Simulation summary

## cubic Zr3MgN4 (Pm-3m, cubic)
DFT (r2SCAN) results
volume per atom: 12 A^3/atom

## trigonal In2Pt2Sc (P-3m1, trigonal)
DFT (r2SCAN) results
volume per atom: 20 A^3/atom

## orthorhombic Sn2LiP3 (Cmc2_1, orthorhombic)
DFT (r2SCAN) results
volume per atom: 24 A^3/atom

## tetragonal Zn2SiSe4 (I-4, tetragonal)
DFT (r2SCAN) results
volume per atom: 23 A^3/atom